GGA-PBE predicts that GaAlSb2 (R3m) (+3.38% shear strain between [1-100] and [11-20]) has a strain energy of 3.410 meV atom⁻¹ and a shear component of the stress tensor of 1.058 GPa.

MACE-MPA-0 (machine-learned potential) predicts that BaAuInAs2 (P3m1) (-3% uniaxial strain along [0001]) has a strain energy of 3.458 meV atom⁻¹ and a uniaxial stress σ (positive in tension) of -1.357 GPa.

PET-MAD-S 1.6 (machine-learned potential) gives InAlO3 (R32) (+2% biaxial strain in the (10-10) plane, other dimensions held) a strain energy of 11.89 meV atom⁻¹ and an average in-plane normal stress (+ tensile, − compressive) of 8.571 GPa.

SevenNet-l3i5 (machine-learned potential) gives a 2D slab of PbFI (+0.75% biaxial strain in its plane) a strain energy of 0.489 meV atom⁻¹ and a mean normal membrane stress (tension positive) of 0.344 N/m.

CHGNet 0.3.0+D3(BJ) (machine-learned potential) predicts that W3MoS2Se6 (P3m1) (+0.8% biaxial strain in the (0001) plane) has a strain energy of 2.226 meV atom⁻¹ and an average in-plane normal stress (+ tensile, − compressive) of 2.191 GPa.

GGA-PBEsol predicts that MgZn5O6 (P3m1) (-1% uniaxial strain along [1-100]) has a strain energy of 0.557 meV atom⁻¹.

GGA-PBE predicts that ZnCd3O4 (P-43m) (+1% biaxial strain in the (001) plane, other dimensions held) has a strain energy of 1.813 meV atom⁻¹ and an average in-plane normal stress (+ tensile, − compressive) of 2.006 GPa.

r²SCAN gives LaYTa2O8 (C2) (+1.5% biaxial strain in the (001) plane) a strain energy of 3.536 meV atom⁻¹ and an average in-plane normal stress (+ tensile, − compressive) of 2.705 GPa.